Simulation summary

At the DD-PBE0 on HSE06 geometries level, a B–Zr defect pair (B_Al–Zr_Al) in wurtzite AlN [P6_3mc] (charge -1, spin 1, about Cs symmetry, nucleus: Al with 4 N at 1.90 to 1.91 Å, 2.97 Å from the atom with the most spin, mean of 2 alike) (remark: sensitive to the k-mesh) shows an e²qQ/h of ²⁷Al of 3.92 MHz and a N↑ − N↓ in the atom's Voronoi cell of 0.112 electrons.